Calculated properties

amorphous form of Ga2O3, Ga atom (bonded to 4 O; 3.09 Å from the defect) at an O vacancy holding one H (charge +1; as H on metal; the missing O was bonded to 3 Ga; nearest metals Ga at 1.8 Å, Ga at 1.8 Å, Ga at 2.6 Å, Ga at 3.1 Å and Ga at 3.4 Å) / r2SCAN (remark: not checked against measurements; a learned potential made the glass; without the cell's charged background, about 0.2 eV higher per unit of positive charge; with the core hole its sign may differ) / initial-state Ga 1s binding-energy shift (relative to its element's mean in the defect-free film): 0.29 eV / initial-state Ga 1s binding-energy shift (relative to the same atom without the defect): 0.17 eV
amorphous InGaZnO4 cooled from the melt at 270 K/ps, Ga atom (bonded to 5 O; 2.69 Å from the defect) at an O vacancy (charge +2; the missing O was bonded to 1 Ga and 2 Zn; nearest metals Zn at 2.2 Å, Zn at 2.4 Å, Ga at 2.5 Å, Ga at 2.7 Å and Ga at 2.7 Å) / r2SCAN (remark: not checked against measurements; a learned potential made the glass; includes a lasting rearrangement of the glass; without the cell's charged background, about 0.2 eV higher per unit of positive charge; with the core hole its sign may differ) / initial-state Ga 1s binding-energy shift (relative to its element's mean in the defect-free film): -0.19 eV / initial-state Ga 1s binding-energy shift (relative to the same atom without the defect): 0.28 eV
amorphous In-Ga-Zn oxide (In:Ga:Zn = 3:1:1), Ga atom (bonded to 4 O; 3.86 Å from the defect) at an O vacancy (charge +2; the missing O was bonded to 2 In and 1 Ga; nearest metals Ga at 1.9 Å, In at 2.2 Å, In at 2.2 Å, In at 3.4 Å and In at 3.8 Å) / r2SCAN (remark: not checked against measurements; a learned potential made the glass; includes a lasting rearrangement of the glass; without the cell's charged background, about 0.2 eV higher per unit of positive charge; with the core hole its sign may differ) / initial-state Ga 1s binding-energy shift (relative to its element's mean in the defect-free film): 0.09 eV / initial-state Ga 1s binding-energy shift (relative to the same atom without the defect): 0.18 eV
amorphous Ga-Zn oxide (Ga:Zn = 1:5), Ga atom (bonded to 4 O; 2.39 Å from the defect) at interstitial H (charge -1; as a hydroxyl; nearest metals Ga at 2.4 Å, Zn at 2.5 Å, Zn at 2.5 Å, Zn at 2.6 Å and Zn at 3.0 Å) / r2SCAN (remark: not checked against measurements; a learned potential made the glass; it may ionize in a larger cell; metals trap two of the electrons, and in HSE06 such forms are almost never as stable as charge +1; includes a lasting rearrangement of the glass; without the cell's charged background, about 0.2 eV higher per unit of positive charge; with the core hole its sign may differ) / initial-state Ga 1s binding-energy shift (relative to its element's mean in the defect-free film): 0.08 eV / initial-state Ga 1s binding-energy shift (relative to the same atom without the defect): -0.05 eV
amorphous In-Ga-Zn oxide (In:Ga:Zn = 1:3:2), Ga atom (with a share of the trapped electrons; neighbours O at 1.87, 1.90 and 1.91 Å; nearest metal Ga at 2.49 Å; 4.19 Å from the defect) at interstitial H (charge -1; as a hydroxyl; nearest metals Zn at 2.3 Å, Ga at 2.4 Å, Ga at 2.4 Å, In at 2.8 Å and In at 3.2 Å) / r2SCAN (remark: not checked against measurements; a learned potential made the glass; metals trap two of the electrons, and in HSE06 such forms are almost never as stable as charge +1; includes a lasting rearrangement of the glass; without the cell's charged background, about 0.2 eV higher per unit of positive charge; with the core hole its sign may differ) / initial-state Ga 1s binding-energy shift (relative to its element's mean in the defect-free film): 0.13 eV / initial-state Ga 1s binding-energy shift (relative to the same atom without the defect): 0.37 eV
amorphous Ga-Zn oxide (Ga:Zn = 5:1), Ga atom (bonded to 5 O; 2.67 Å from the defect) at an O vacancy holding one H (charge -1; as H on metal; the missing O was bonded to 3 Ga; nearest metals Ga at 1.5 Å, Ga at 1.7 Å, Ga at 2.1 Å, Ga at 3.2 Å and Ga at 3.4 Å) / r2SCAN (remark: not checked against measurements; a learned potential made the glass; metals trap two of the electrons, and in HSE06 such forms are almost never as stable as charge +1; without the cell's charged background, about 0.2 eV higher per unit of positive charge; with the core hole its sign may differ) / initial-state Ga 1s binding-energy shift (relative to its element's mean in the defect-free film): -0.34 eV / initial-state Ga 1s binding-energy shift (relative to the same atom without the defect): -0.22 eV
non-crystalline In–Ga–Zn oxide with [In]:[Ga]:[Zn] = 1:1:2, Ga atom (bonded to 4 O; 3.17 Å from the defect) at an O vacancy holding one H (charge +1; as H on metal; the missing O was bonded to 2 Ga and 1 Zn; nearest metals Ga at 1.8 Å, Ga at 2.1 Å, Ga at 3.2 Å, Zn at 3.4 Å and Zn at 3.4 Å) / r2SCAN (remark: not checked against measurements; a learned potential made the glass; includes a lasting rearrangement of the glass; without the cell's charged background, about 0.2 eV higher per unit of positive charge; with the core hole its sign may differ) / initial-state Ga 1s binding-energy shift (relative to its element's mean in the defect-free film): -0.33 eV / initial-state Ga 1s binding-energy shift (relative to the same atom without the defect): 0.16 eV
a-InGaO (In:Ga = 1:5), Ga atom (bonded to 5 O; 2.85 Å from the defect) at an O vacancy holding two H (charge 0; as two H on metals; the missing O was bonded to 3 Ga; nearest metals Ga at 2.0 Å, Ga at 2.0 Å, Ga at 2.5 Å, Ga at 3.2 Å and Ga at 3.6 Å) / r2SCAN (remark: not checked against measurements; a learned potential made the glass; with the core hole its sign may differ) / initial-state Ga 1s binding-energy shift (relative to its element's mean in the defect-free film): 0.19 eV / initial-state Ga 1s binding-energy shift (relative to the same atom without the defect): 0.01 eV